- NbTe2Ti5 (space group P-4m2): r²SCAN+rVV10 magnetic moment 0.0 μ_B/atom
- ScTaCo2Bi2 (space group I-42d): PBEsol magnetic moment 0.0 μ_B/atom
- SnIBr (space group Pnma): r2SCAN magnetic moment 0.0 μ_B/atom
- ScTi3B6C (space group R3m): r2SCAN magnetic moment 0.0 μ_B/atom